Calculated properties

formula, space group, system, method, remark, result
extra Rh atom in amorphous SiO2 with one OH group per six Si, -, "charge +1, mean over cells", r²SCAN, the glass is a bond-switching model, Bader charge of Rh (at the start of migration) 0.75 e; net spin moment (at the start of migration) 2 μB; distance from Rh to its nearest atom (at the start of migration) 2.28 Å; strain energy of the glass (at the start of migration) 0.43 eV
"SiC (4H polytype, (000-1) surface, each top C singly H-terminated)", -, "etch step H(g) → H (on the site's own C), with the surface's Si-C (the named bond) parted, which frees CH4 (the first reaction of H• near the C-Si back bond of (*Si)CH3; once the site has reacted with 2 H2), 0.98 nm² cell", HSE06-D3(BJ)//r²SCAN+rVV10, on the hexagonally stacked one of this polytype's two terraces, "computed gap of the thin slab with its surface states (before the step) 3.47 eV; highest occupied level of the slab (before the step, relative to vacuum) -4.69 eV; lowest unoccupied level of the slab (before the step, relative to vacuum) -1.22 eV; computed gap of the thin slab with its surface states (at the transition state) 2.11 eV; computed gap of the thin slab with its surface states (with the products adsorbed) 1.39 eV"
gaseous Zr(OMe)3(SMe), -, name: (methanethiolato)trimethoxozirconium, G0W0@ωB97X-D3(BJ)//ωB97X-D3(BJ), not checked against measurements, "binding energy of occupied level 7 (counted from the highest, with levels of like energy grouped) 12.2 eV; binding energy of occupied level 8 (counted from the highest, with levels of like energy grouped) 14.7 eV; binding energy of occupied level 9 (counted from the highest, with levels of like energy grouped) 15.2 eV; binding energy of occupied level 10 (counted from the highest, with levels of like energy grouped) 15.4 eV; binding energy of occupied level 11 (counted from the highest, with levels of like energy grouped) 15.5 eV; binding energy of occupied level 12 (counted from the highest, with levels of like energy grouped) 19.3 eV"
the reaction Si3H8* → SiH3SiHSiH3* + H* on Co/Si-terminated CoSi(100) precovered with 3.4 CO per nm², -, 1.17 nm² cell, RPBE//rev-vdW-DF2, "the barrier may be too low, as DFT didn't follow the whole path; the clean surface's value is doubtful; the top lies below the separated reactants or products", "energy of the transition state less that on the clean surface, both relative to the gas 0.79 eV"
a-In–Ga–Zn–O with cation ratio In:Ga:Zn = 2:3:1, -, "O atom (bonded to 2 In and 1 Ga; 3.01 Å from the defect) at interstitial H (charge -1; as a hydroxyl; nearest metals In at 2.6 Å, In at 2.7 Å, In at 2.7 Å, In at 2.8 Å and In at 2.9 Å)", r²SCAN, "such values missed their lab check; a learned potential made the glass; it may ionize in a larger cell; metals trap two of the electrons, and in HSE06 such forms are almost never as stable as charge +1; includes a lasting rearrangement of the glass", quadrupole coupling C_Q of ¹⁷O 6.02 MHz; field-gradient asymmetry η 0.31
O_i near the a-HfO2/a-InGa3Zn2O8 interface, -, "0.7 Å into the amorphous HfO2 from interface 1, bonded to 2 O at charge +2, bonded to 2 Hf + 2 Zn at charge -2", TASK, one site in one model; one charge is only metastable; the glass itself may hold the carrier; not converged with the cell's size; the same calculation in HSE06 missed its lab check, transition level above valence band of amorphous InGa3Zn2O8 (+2/+1) 0.14 eV
O vacancy with 2 N in place of 2 O beside it near the interface of amorphous HfO2 on monolayer WS2, -, 1.1 Å into the amorphous HfO2 from interface 1, HSE06+D3(BJ), one site in one model; the defect moves or rebonds away from this site; a lower structure may be missing; involves a charge at which two N have bonded as N2 or its anion; not checked against measurements, passivation reaction energy (negative if exothermic) exchanging atoms with N2 molecules and O2 molecules (Fermi level at mid-gap of monolayer WS2) 7.35 eV
nickel disilicide, -, "(3 7 5) slab, fluorite structure, unreconstructed, terrace ending in a whole Si-Ni-Si layer, vicinal to (111), third lowest-energy edge termination in PBEsol at midway chemical potentials, whose least coordinated atom is Ni with 4 neighbours, with 1 fewer Si atom per period than the crystal and its terraces would have", r²SCAN+rVV10 on rescaled PBEsol geometries, not checked against measurements, surface energy (chemical potentials midway between the pure elements' limits) 1.61 J/m²
a-In–Ga–Zn–O with cation ratio In:Ga:Zn = 2:1:1, -, "O atom (bonded to 2 In, 1 Ga and 1 Zn; 3.74 Å from the defect) at interstitial H (charge -1; as a hydroxyl; nearest metals Ga at 2.4 Å, In at 2.5 Å, Ga at 2.7 Å, Zn at 2.7 Å and In at 2.7 Å)", HSE06 on r²SCAN geometries, "such values missed their lab check; a learned potential made the glass; metals trap two of the electrons, and in HSE06 such forms are almost never as stable as charge +1; includes a lasting rearrangement of the glass; the sign means little, as η is near 1", quadrupole coupling C_Q of ¹⁷O -2.77 MHz
amorphous Ga-Zn oxide (Ga:Zn = 2:1), -, "Ga atom (neighbours O at 1.85, 1.88 and 1.92 Å; H at 1.59 Å; nearest metal Ga at 3.16 Å; 1.59 Å from the defect) at an O vacancy holding one H (charge +1; as H on metal; the missing O was bonded to 2 Ga and 1 Zn; nearest metals Ga at 1.6 Å, Zn at 2.4 Å, Ga at 2.4 Å, Ga at 3.1 Å and Ga at 3.1 Å)", HSE06 on r²SCAN geometries, such values missed their lab check; a learned potential made the glass, quadrupole coupling C_Q of ⁷¹Ga 19.3 MHz; field-gradient asymmetry η 0.88
"bare, unpassivated (110) GaAs", -, "C atom (bonded to 3 H and C; 2.9 Å above the adsorbate-free surface's top heavy atom; one of 2 alike) of intact adsorbed AlEt3, coverage 0.74 per nm²", HSE06 ΔSCF on r²SCAN+rVV10 geometries, "its lab check passed, but had no case like this; partly dissociated, with a bond stretched by over 18%", "core-level C 1s binding energy (from the vacuum level of the adsorbate-free surface, calibrated to one measured line) 289.56 eV"
Si(001)–SiO2 interface, -, O atom (bonded to 2 Si at 1.64 to 1.66 Å with an angle of 154°; 2.2 Å from the defect's centre; 0.5 Å into the amorphous SiO2 from the interface) at a regular Si-Si bond with added F (charge -1; 0.3 Å into the amorphous SiO2 from the interface) in a stack, r²SCAN ΔSCF on HSE06 geometries, atoms' shifts narrowly missed their lab check; one small model of the interface; the passivant doesn't stay bonded at the defect, core-level O 1s binding-energy shift (relative to the same atom without the defect) -0.48 eV
rutile germanium dioxide, "P4_2/mnm, #136", "point defect Ni_Ge, charge -2, spin 1, about D2h symmetry, nucleus: Ge with 6 O at 1.81 to 1.96 Å, 3.39 Å from the atom with the most spin, mean of 4 alike", HSE06, the isotropic part lacks core polarization, isotropic ⁷³Ge hyperfine coupling a -1.04 MHz; axial ⁷³Ge hyperfine coupling b (A∥ = a + 2b) -0.09 MHz
adsorbate-free Rh(111), -, "Si atom (bonded to 4 Br) of intact adsorbed SiBr4, coverage 1.01 per nm²", RPBE ΔSCF on r²SCAN+rVV10 geometries, "its lab check passed, but had no case like this; at best metastable, as a reacted form is lower", "core-level Si 2p3/2 binding energy (from the Fermi level, calibrated to one measured line) 101.96 eV"
a-In–Ga–Zn–O with cation ratio In:Ga:Zn = 1:1:2, -, "O atom (neighbours Ga at 1.86 Å (which has 3 O), Zn at 2.01 Å (4 O), Zn at 2.04 Å (4 O), Zn at 2.06 Å (4 O); H at 2.14 Å; 2.14 Å from the defect) at an O vacancy with one H 3.4 Å away (charge 0; as H on metal; the missing O was bonded to 2 Ga and 1 Zn; the metals nearest to the vacant site are Ga at 1.3 Å, Ga at 2.0 Å, Zn at 2.6 Å, Zn at 3.1 Å and Zn at 3.4 Å)", r²SCAN, not checked against measurements; a learned potential made the glass; this form is never the stable one in HSE06, isotropic ¹⁷O hyperfine coupling -44.3 MHz; principal ¹⁷O hyperfine value (smallest in size) -31.1 MHz; principal ¹⁷O hyperfine value (middle in size) -31.4 MHz; principal ¹⁷O hyperfine value (largest in size) -70.6 MHz
"NH2/NH-terminated β-Si3N4(0001) (6.0 NH2/nm², 6.0 NH/nm²)", -, "etch step (*N)2Si(OH)2 + H2O(g) + H2O(g) → (*N)Si(OH)3 + *NH + H2O(g) (H2O breaking the Si-N back bond, with a second H2O as the proton's relay; once the site has reacted with 1 H2O; the site also has a dative bond to *NH2), 1.50 nm² cell", HSE06-D3(BJ)//r²SCAN+rVV10, -, "computed gap of the thin slab with its surface states (before the step) 4.31 eV; highest occupied level of the slab (before the step, relative to vacuum) -5.00 eV; lowest unoccupied level of the slab (before the step, relative to vacuum) -0.70 eV"
precursor complex in the gas-phase ligand metathesis of WO(CH3)Cl3 with Al(CH3)3 giving WO(CH3)2Cl2 and Al(CH3)2Cl, -, singlet, ωB97X-D3(BJ) (ωB97X-V for some structures), -, entropy at 298 K and 1 bar relative to the separated reactants -157.4 J/(mol K)
the aqueous equilibrium [Cr(C2H8N2)(H2O)4]³⁺ + C2H8N2 ⇌ [Cr(C2H8N2)2(H2O)2]³⁺ + 2 H2O, -, "ligand, in any protonation state: ethylenediamine", ωB97M-V/C-PCM//B3LYP-D4 with no outer waters, the same calculation in ωB97M-V/SMD missed its lab check, log10 of the binding constant at 25 °C 19.7
α-quartz SiO2(0001) with 9.7 geminal silanols per nm², -, "etch step (*O)SiF3 + H(g) → *O• + SiHF3(g) (H• breaking the last Si-O back bond, from the Si side; once the site has reacted with 1 HF), 1.44 nm² cell", transition-state theory on RPBE//r²SCAN+rVV10, r2SCAN+rVV10 missed its lab check on barriers; a lower path may exist; semilocal DFT tends to lower or remove radicals' barriers, "log10 of the rate of crossing the barrier in s⁻¹ (from the gas at 1 Torr, per free site, 25 °C) -18.9; log10 of the rate of crossing the barrier in s⁻¹ (from the gas at 1 Torr, per free site, 250 °C) -8.6; log10 of the rate of crossing the barrier in s⁻¹ (from the gas at 1 Torr, per free site, 600 °C) -3.2"
oxidation of the Zn–Te bond in the ZnTe cluster model Zn(OH)(H2O)2-TeH by H2O2 in aqueous solution, -, "3 further explicit waters, etchant at 1 mol/L, multistep oxidation", ωB97M-V/C-PCM//B3LYP-D4, "this method missed its lab check; probably too high, as this functional overestimates saddles with a long O-O bond; includes the metal's uptake of water; the metal may hold too few waters", "Gibbs energy of the second transition state relative to the separated reactants (Te-O forms, Zn-Te breaks, O-O breaks and H transfer, 25 °C) 83.4 kJ/mol"
low-density amorphous InGaZnO4 (4.75 g/cm³), -, "O atom (bonded to 2 In and 2 Ga; to 2 In and 1 Ga without the defect; 3.20 Å from the defect) at two interstitial H from a split H2 (charge 0; as one H on metal and a hydroxyl; the metals nearest to either H are In at 1.7 Å, Zn at 2.4 Å, Zn at 2.4 Å, In at 2.8 Å and Zn at 3.4 Å)", LAK on r²SCAN geometries, such values missed their lab check; a learned potential made the glass; the structure isn't a minimum in HSE06, quadrupole coupling C_Q of ¹⁷O 2.80 MHz
HfO2 on (0001) GaN, -, N atom (bonded to 4 Ga at 1.88 to 2.04 Å; 1.9 Å from the defect's centre; 1.5 Å into the GaN from the interface at the Ga face (0001) of GaN) at a Ga dangling bond (backed by three N) (charge +1; 1.2 Å into the GaN from the interface at the Ga face (0001) of GaN) in a stack, PBEsol ΔSCF on HSE06 geometries, atoms' shifts narrowly missed their lab check; one small model of the interface, core-level N 1s binding-energy shift (relative to the mean line inside the GaN without the defect) 0.75 eV; initial-state part of the N 1s shift (relative to the mean line inside the GaN without the defect) 0.79 eV; final-state (screening) part of the N 1s shift (relative to the mean line inside the GaN without the defect) -0.04 eV
reaction H2O* → OH* + H* on Ru(0001) precovered with 1.3 DMPD per nm², -, "1.59 nm² cell, dmpd: 2,4-dimethylpentadienyl", harmonic transition-state theory on rev-vdW-DF2, this method missed its lab check on clean surfaces' barriers; any barrier to entering the layer is left out, "log10 of the reaction probability per collision from the gas (300 °C, if the layer doesn't block it) -2.6"
Si dangling bond back-bonded to three C atoms near the Al2O3/4H-SiC(0001) interface, -, "0.9 Å into the 4H-SiC from interface 1, the Si face, (0001), of 4H-SiC against Al2O3, total charge +1, reaction: Si-H → bare Si + H in a nearby bond", HSE06, one path at one site in one model; this method missed its lab check, energy of the transition state relative to the neutral passivated site alone and a hole at the valence edge of 4H-SiC 2.13 eV